formula; symmetry; method; remark; result; observed
KNa4CuO2Se; P4/mmm; MACE-MPA-0+D3(BJ) (machine-learned potential); -; "VRH shear modulus G 14.15 GPa; E_VRH 36.62 GPa; elastic tensor component C11 60.93 GPa; elastic tensor component C12 15.55 GPa; elastic tensor component C13 10.32 GPa; elastic tensor component C33 72.72 GPa"; -
trigonal KGeSb; #156; PET-MAD-S 1.6+D3(BJ) (machine-learned potential); -; "VRH shear modulus G 17.14 GPa; E_VRH 43.17 GPa; elastic tensor component C11 61.02 GPa; elastic tensor component C12 14.10 GPa; elastic tensor component C13 20.16 GPa; elastic tensor component C33 41.11 GPa"; -
CaH2CdO2Cl2; P3m1; DFT (LDA); -; "VRH shear modulus G 20.89 GPa; E_VRH 55.88 GPa; elastic tensor component C11 99.84 GPa; elastic tensor component C12 50.58 GPa; elastic tensor component C13 40.20 GPa"; -
orthorhombic PdTiSi₂; #31; PET-OMat-S (machine-learned potential); -; "VRH shear modulus G 49.77 GPa; E_VRH 134.2 GPa; Voigt-Reuss-Hill Poisson ratio ν_VRH 0.348; polycrystalline longitudinal sound velocity 5.956 km s⁻¹; polycrystalline shear wave velocity 2.878 km s⁻¹; Debye temperature Θ_D from the average sound velocity 394.6 K"; -
orthorhombic Na₂GeBr₂Cl₂; #65; PET-OMat-S (machine-learned potential); -; "VRH shear modulus G 8.82 GPa; E_VRH 22.34 GPa; highest zone-center phonon frequency of the computed cell 200.1 1/cm; Voigt-Reuss-Hill Poisson ratio ν_VRH 0.266; polycrystalline longitudinal sound velocity 3.064 km s⁻¹; polycrystalline shear wave velocity 1.730 km s⁻¹"; -
triclinic InAlOs₂O₈; #2; DFT-r2SCAN; doubtful; "VRH shear modulus G 103.2 GPa; E_VRH 269.1 GPa; highest zone-center phonon frequency of the computed cell 759.9 1/cm; ΔE_mix vs. P21/c OsAlO₄ and P21/c OsInO₄ 11.00 meV atom⁻¹; Voigt-Reuss-Hill Poisson ratio ν_VRH 0.304; polycrystalline longitudinal sound velocity 6.634 km s⁻¹"; -
ScZn2; P6/mmm; PET-MAD-S 1.6 (machine-learned potential); -; "VRH shear modulus G 46.48 GPa; E_VRH 115.6 GPa; elastic tensor component C11 160.0 GPa; elastic tensor component C12 43.04 GPa; elastic tensor component C13 43.34 GPa; elastic tensor component C33 107.1 GPa"; -
orthorhombic RuNb₄; #69; PET-OMat-S (machine-learned potential); -; "VRH shear modulus G 40.32 GPa; E_VRH 112.9 GPa; Voigt-Reuss-Hill Poisson ratio ν_VRH 0.400; polycrystalline longitudinal sound velocity 5.185 km s⁻¹; polycrystalline shear wave velocity 2.116 km s⁻¹; Debye temperature Θ_D from the average sound velocity 275.1 K"; Nb0.8Ru0.2 (alloy, Im-3m): Debye temperature 330 K
rhombohedral In₂MgSiO₆; #148; PBE0; -; "VRH shear modulus G 100.6 GPa; E_VRH 249.9 GPa; elastic tensor component C11 345.4 GPa; elastic tensor component C12 126.8 GPa; elastic tensor component C13 56.56 GPa; elastic tensor component C33 299.2 GPa"; -
monoclinic Zn₅PbS₄Te₂; #8; PET-MAD-S 1.6 (machine-learned potential); -; "VRH shear modulus G 17.82 GPa; E_VRH 47.56 GPa; Voigt-Reuss-Hill Poisson ratio ν_VRH 0.335; polycrystalline longitudinal sound velocity 3.710 km s⁻¹; polycrystalline shear wave velocity 1.849 km s⁻¹; Debye temperature Θ_D from the average sound velocity 213.1 K"; -
tetragonal CdZnMg₂S₄; #82; MACE-MPA-0 (machine-learned potential); -; "VRH shear modulus G 21.32 GPa; E_VRH 57.02 GPa; elastic tensor component C11 74.73 GPa; elastic tensor component C12 49.96 GPa; elastic tensor component C13 50.17 GPa; elastic tensor component C33 75.84 GPa"; -
NbTaMo4; Cmmm; PET-MAD-S 1.6 (machine-learned potential); -; "VRH shear modulus G 88.97 GPa; E_VRH 228.1 GPa; Voigt-Reuss-Hill Poisson ratio ν_VRH 0.282; polycrystalline longitudinal sound velocity 5.141 km s⁻¹; polycrystalline shear wave velocity 2.834 km s⁻¹; Debye temperature Θ_D from the average sound velocity 369.9 K"; -
orthorhombic HgMg₃O₄; #47; DFT-PBEsol; -; "VRH shear modulus G 62.30 GPa; E_VRH 163.9 GPa; Voigt-Reuss-Hill Poisson ratio ν_VRH 0.316; polycrystalline longitudinal sound velocity 5.987 km s⁻¹; polycrystalline shear wave velocity 3.109 km s⁻¹; Debye temperature Θ_D from the average sound velocity 467.7 K"; -
trigonal Bi₂STeF₂; #156; PET-MAD-S 1.6+D3(BJ) (machine-learned potential); -; "VRH shear modulus G 11.83 GPa; E_VRH 32.06 GPa; elastic tensor component C11 91.62 GPa; elastic tensor component C12 37.11 GPa; elastic tensor component C13 23.54 GPa; elastic tensor component C33 32.37 GPa"; -
trigonal Zn₃HgS₂Te₂; #156; Stillinger-Weber (force field); -; "VRH shear modulus G 28.72 GPa; E_VRH 77.41 GPa; elastic tensor component C11 140.8 GPa; elastic tensor component C12 76.65 GPa; elastic tensor component C13 57.56 GPa; elastic tensor component C33 110.3 GPa"; -
cubic HgPd₇; #225; GFN1-xTB (tight binding); -; "VRH shear modulus G 18.05 GPa; E_VRH 51.65 GPa; elastic tensor component C11 136.5 GPa; elastic tensor component C12 117.4 GPa; elastic tensor component C44 27.63 GPa; Voigt-Reuss-Hill Poisson ratio ν_VRH 0.430"; -
LuTaO4; C2/m; PET-OMat-S+D3(BJ) (machine-learned potential); -; "VRH shear modulus G 46.88 GPa; E_VRH 128.3 GPa; Voigt-Reuss-Hill Poisson ratio ν_VRH 0.368; polycrystalline longitudinal sound velocity 5.334 km s⁻¹; polycrystalline shear wave velocity 2.438 km s⁻¹; Debye temperature Θ_D from the average sound velocity 333.7 K"; -
trigonal Pd₂LaSrSb₂; #164; PET-OMat-S (machine-learned potential); -; "VRH shear modulus G 22.45 GPa; E_VRH 60.30 GPa; elastic tensor component C11 125.5 GPa; elastic tensor component C12 84.60 GPa; elastic tensor component C13 39.47 GPa; elastic tensor component C33 63.12 GPa"; -
CaCuSi3; I4mm; PET-MAD-S 1.6 (machine-learned potential); -; "VRH shear modulus G 37.88 GPa; E_VRH 99.21 GPa; elastic tensor component C11 113.7 GPa; elastic tensor component C12 73.92 GPa; elastic tensor component C13 62.33 GPa; elastic tensor component C33 161.1 GPa"; -
MgAgZn2Se4; I-42m; PET-OMAD-S (machine-learned potential); -; "VRH shear modulus G 13.80 GPa; E_VRH 38.27 GPa; elastic tensor component C11 65.57 GPa; elastic tensor component C12 45.86 GPa; elastic tensor component C13 53.81 GPa; elastic tensor component C33 78.09 GPa"; -
orthorhombic Ag₂LiPd₃Sc₆; #71; SevenNet-0 (machine-learned potential); -; "VRH shear modulus G 11.97 GPa; E_VRH 34.28 GPa; highest zone-center phonon frequency of the computed cell 324.6 1/cm; ΔE_mix vs. Fm3̄m Sc₂PdAg and Fm3̄m Sc₂PdLi -11.94 meV atom⁻¹; Voigt-Reuss-Hill Poisson ratio ν_VRH 0.431; polycrystalline longitudinal sound velocity 4.112 km s⁻¹"; -
orthorhombic TaGa₂AsO₈; #65; SevenNet-l3i5 (machine-learned potential); -; "VRH shear modulus G 93.36 GPa; E_VRH 238.0 GPa; Voigt-Reuss-Hill Poisson ratio ν_VRH 0.275; polycrystalline longitudinal sound velocity 6.660 km s⁻¹; polycrystalline shear wave velocity 3.711 km s⁻¹; Debye temperature Θ_D from the average sound velocity 558.6 K"; -
LaRh2AsP; I4mm; SevenNet-0 (machine-learned potential); doubtful: it relaxed to a cell whose proportions differ from the given one's by over 8%; "VRH shear modulus G 19.95 GPa; E_VRH 56.32 GPa; elastic tensor component C11 165.4 GPa; elastic tensor component C12 93.71 GPa; elastic tensor component C13 92.87 GPa; elastic tensor component C33 103.4 GPa"; -
ScZnAg2; P4mm; SevenNet-0 (machine-learned potential); -; "VRH shear modulus G 15.25 GPa; E_VRH 43.18 GPa; elastic tensor component C11 93.81 GPa; elastic tensor component C12 81.77 GPa; elastic tensor component C13 79.69 GPa; elastic tensor component C33 100.6 GPa"; -
tetragonal ZnCr₆Si; #123; PET-OMat-S (machine-learned potential); -; "VRH shear modulus G 87.69 GPa; E_VRH 208.6 GPa; elastic tensor component C11 243.6 GPa; elastic tensor component C12 21.28 GPa; elastic tensor component C13 70.33 GPa; elastic tensor component C33 196.8 GPa"; -
tetragonal SnInTlZnP₄; #82; MACE-MPA-0 (machine-learned potential); -; "VRH shear modulus G 25.37 GPa; E_VRH 67.45 GPa; highest zone-center phonon frequency of the computed cell 322.1 1/cm; ΔE_mix vs. I4̄2m ZnIn₂SnP₄ and I4̄2m ZnTl₂SnP₄ -3.957 meV atom⁻¹; Voigt-Reuss-Hill Poisson ratio ν_VRH 0.330; polycrystalline longitudinal sound velocity 4.397 km s⁻¹"; -
cubic Bi₄PtPd₃Sc₄; #215; DFT-HSE06; -; "VRH shear modulus G 44.24 GPa; E_VRH 115.6 GPa; elastic tensor component C11 147.2 GPa; elastic tensor component C12 76.14 GPa; elastic tensor component C44 51.24 GPa; Voigt-Reuss-Hill Poisson ratio ν_VRH 0.307"; -
ZrGe2O6; P-31m; DFT-PBEsol; -; "VRH shear modulus G 117.9 GPa; E_VRH 301.0 GPa; elastic tensor component C11 398.4 GPa; elastic tensor component C12 163.8 GPa; elastic tensor component C13 152.0 GPa"; -
TiPtSi; P-62m; DFT (LDA); -; "VRH shear modulus G 103.6 GPa; E_VRH 267.9 GPa; ΔE relative to Pnma 46.66 meV atom⁻¹; Voigt-Reuss-Hill Poisson ratio ν_VRH 0.292; polycrystalline longitudinal sound velocity 5.807 km s⁻¹; polycrystalline shear wave velocity 3.146 km s⁻¹"; -
rhombohedral As₂S₂Se; #160; MACE-MPA-0+D3(BJ) (machine-learned potential); -; "VRH shear modulus G 14.71 GPa; E_VRH 38.84 GPa; elastic tensor component C11 90.56 GPa; elastic tensor component C12 30.30 GPa; elastic tensor component C13 17.11 GPa; elastic tensor component C33 41.83 GPa"; -
monoclinic CdMgSr₄P₂As₂; #6; SevenNet-l3i5 (machine-learned potential); -; "VRH shear modulus G 15.20 GPa; E_VRH 40.19 GPa; Voigt-Reuss-Hill Poisson ratio ν_VRH 0.322; polycrystalline longitudinal sound velocity 3.788 km s⁻¹; polycrystalline shear wave velocity 1.939 km s⁻¹; Debye temperature Θ_D from the average sound velocity 211.2 K"; -
Ca2CoPt3; R-3m; PET-OMat-S (machine-learned potential); not the ground state; "VRH shear modulus G 54.73 GPa; E_VRH 141.4 GPa; elastic tensor component C11 208.3 GPa; elastic tensor component C12 76.46 GPa; elastic tensor component C13 62.15 GPa; elastic tensor component C33 203.6 GPa"; -